- CsGe [C2/c, #15]: r²SCAN+rVV10 density ρ 4.34 g/cm3, decomposition energy (negative if stable) 10 meV atom⁻¹, E<sub>coh</sub> 2.75 eV per atom [expt.: CsGe (cubic, P-43n): density = 4.28 g/cm³]
- potassium pentavanadate (K<sub>3</sub>V<sub>5</sub>O<sub>14</sub>) [P-1, #2]: r²SCAN+rVV10 density ρ 3.00 g/cm3, decomposition energy (negative if stable) 41 meV atom⁻¹, E<sub>coh</sub> 5.59 eV per atom
- CrMnSe<sub>2</sub> [C2/m, #12]: DFT (r2SCAN) density ρ 5.56 g/cm3, decomposition energy (negative if stable) 56 meV atom⁻¹, E<sub>coh</sub> 3.73 eV per atom
- SnCd<sub>7</sub>Cs<sub>2</sub>Se<sub>10</sub> [C2/c, #15]: r²SCAN+rVV10 density ρ 5.20 g/cm3, decomposition energy (negative if stable) 1 meV atom⁻¹, E<sub>coh</sub> 2.91 eV per atom
- Nb<sub>5</sub>Ta<sub>2</sub>Hf [R3m, #160]: DFT (r2SCAN) density ρ 11.29 g/cm3, decomposition energy (negative if stable) 29 meV atom⁻¹, E<sub>coh</sub> 6.78 eV per atom, DOS at E<sub>F</sub> 1.27 per eV per atom
- Ge<sub>2</sub>Se<sub>3</sub> [R-3m, #166]: vdW-DF-cx density ρ 5.84 g/cm3, decomposition energy (negative if stable) 2 meV atom⁻¹, DOS at E<sub>F</sub> 0.45 per eV per atom
- Li<sub>5</sub>SbO<sub>5</sub> [C2/m, #12]: DFT (r2SCAN) density ρ 3.68 g/cm3, decomposition energy (negative if stable) -17 meV atom⁻¹, E<sub>coh</sub> 4.26 eV per atom
- Ag2CuO4 [Pc]: r²SCAN+U density ρ 6.72 g/cm3, decomposition energy (negative if stable) 26 meV atom⁻¹
- Cu<sub>3</sub>K<sub>2</sub>Se<sub>3</sub> [P6<sub>3</sub>/mcm, #193]: r²SCAN+rVV10 density ρ 4.00 g/cm3, decomposition energy (negative if stable) 95 meV atom⁻¹, E<sub>coh</sub> 3.42 eV per atom, DOS at E<sub>F</sub> 0.22 per eV per atom
- AgTe<sub>5</sub> [Cmcm, #63]: r²SCAN+rVV10 density ρ 7.00 g/cm3, decomposition energy (negative if stable) 21 meV atom⁻¹, E<sub>coh</sub> 2.59 eV per atom, DOS at E<sub>F</sub> 0.53 per eV per atom
- Ni2InO4 [R-3m]: hybrid DFT (HSE06) density ρ 6.42 g/cm3, decomposition energy (negative if stable) 114 meV atom⁻¹
- Sn<sub>5</sub>Ba<sub>9</sub>Br<sub>16</sub> [R-3m, #166]: DFT (r2SCAN) density ρ 4.64 g/cm3, decomposition energy (negative if stable) 30 meV atom⁻¹, E<sub>coh</sub> 3.94 eV per atom, DOS at E<sub>F</sub> 0.07 per eV per atom
- Cu<sub>2</sub>BiO<sub>4</sub> [I-4, #82]: r²SCAN+U density ρ 8.44 g/cm3
- ThB<sub>2</sub>C [Pmma, #51]: r²SCAN+rVV10 density ρ 8.92 g/cm3, decomposition energy (negative if stable) 11 meV atom⁻¹, E<sub>coh</sub> 7.23 eV per atom, DOS at E<sub>F</sub> 0.18 per eV per atom
- CuKS<sub>2</sub> [P4/mbm, #127]: DFT (r2SCAN) density ρ 3.02 g/cm3, decomposition energy (negative if stable) 41 meV atom⁻¹, E<sub>coh</sub> 3.36 eV per atom
- RuCoB<sub>2</sub> [Cmcm, #63]: DFT (r2SCAN) density ρ 8.73 g/cm3, decomposition energy (negative if stable) 67 meV atom⁻¹, E<sub>coh</sub> 6.11 eV per atom, DOS at E<sub>F</sub> 0.25 per eV per atom
- NaBaBr3 [Cmcm]: DFT (r2SCAN) density ρ 4.13 g/cm3, decomposition energy (negative if stable) 17 meV atom⁻¹, E<sub>coh</sub> 3.66 eV per atom
- orthorhombic tungsten dioxide: r²SCAN+U density ρ 10.94 g/cm3, decomposition energy (negative if stable) 113 meV atom⁻¹ [expt.: WO2 (P21/c): density = 11 g/cm³]
- KNaAu2O4 [C2/m]: DFT (r2SCAN) density ρ 7.26 g/cm3, decomposition energy (negative if stable) 22 meV atom⁻¹, E<sub>coh</sub> 3.38 eV per atom
- W<sub>3</sub>Zn<sub>2</sub>O<sub>8</sub> [P6<sub>3</sub>mc, #186]: r²SCAN+U density ρ 9.31 g/cm3, decomposition energy (negative if stable) 47 meV atom⁻¹
- Cu<sub>3</sub>Mg<sub>2</sub>Li<sub>3</sub>Ge<sub>3</sub> [Imm2, #44]: r²SCAN+rVV10 density ρ 4.99 g/cm3, E<sub>coh</sub> 3.26 eV per atom, DOS at E<sub>F</sub> 0.25 per eV per atom
- BePt [P2<sub>1</sub>3, #198]: DFT (r2SCAN) density ρ 14.34 g/cm3, E<sub>coh</sub> 5.39 eV per atom, DOS at E<sub>F</sub> 0.282 per eV per atom
- K3Ta3O6(BO3)2 [P-62m]: DFT (r2SCAN) density ρ 5.54 g/cm3, decomposition energy (negative if stable) -16 meV atom⁻¹, E<sub>coh</sub> 6.51 eV per atom [expt.: density = 5.61 g/cm³ (single crystal, measured density)]
- AlLiGeSi<sub>6</sub>As<sub>2</sub> [P3m1, #156]: DFT (r2SCAN) density ρ 3.03 g/cm3, decomposition energy (negative if stable) 56 meV atom⁻¹, E<sub>coh</sub> 4.07 eV per atom
- InNb<sub>2</sub>Zr<sub>2</sub> [P4/mmm, #123]: DFT (r2SCAN) density ρ 7.74 g/cm3, decomposition energy (negative if stable) 56 meV atom⁻¹, E<sub>coh</sub> 5.47 eV per atom, DOS at E<sub>F</sub> 1.03 per eV per atom
- Pd<sub>6</sub>K<sub>8</sub>Se<sub>13</sub> [R-3m, #166]: DFT (r2SCAN) density ρ 4.41 g/cm3, decomposition energy (negative if stable) 62 meV atom⁻¹, E<sub>coh</sub> 3.20 eV per atom
- HfCl2 [P63/mmc]: r²SCAN+D4 density ρ 6.52 g/cm3, decomposition energy (negative if stable) 26 meV atom⁻¹
- Ba2 Cu2 K1 Rb3 [P-3m1]: DFT (r2SCAN) density ρ 2.48 g/cm3, decomposition energy (negative if stable) 25 meV atom⁻¹, E<sub>coh</sub> 1.86 eV per atom, DOS at E<sub>F</sub> 0.74 per eV per atom
- Co<sub>3</sub>Fe<sub>2</sub> [I4/mmm, #139]: DFT (r2SCAN) density ρ 8.48 g/cm3, decomposition energy (negative if stable) 0 meV atom⁻¹, E<sub>coh</sub> 4.88 eV per atom, DOS at E<sub>F</sub> 0.42 per eV per atom
- AgBa<sub>8</sub>P<sub>5</sub> [P222<sub>1</sub>, #17]: DFT (r2SCAN) density ρ 4.72 g/cm3, decomposition energy (negative if stable) -3 meV atom⁻¹, E<sub>coh</sub> 3.72 eV per atom
- ordered Cd<sub>0.75</sub>Zn<sub>0.25</sub>S [I-42m, #121]: r²SCAN+rVV10 density ρ 4.70 g/cm3, decomposition energy (negative if stable) 8 meV atom⁻¹, E<sub>coh</sub> 3.07 eV per atom
- ordered Mg<sub>0.8</sub>Cd<sub>0.2</sub>Sb<sub>2</sub> [I4<sub>1</sub>, #80]: r²SCAN+rVV10 density ρ 5.13 g/cm3, decomposition energy (negative if stable) 33 meV atom⁻¹, E<sub>coh</sub> 2.63 eV per atom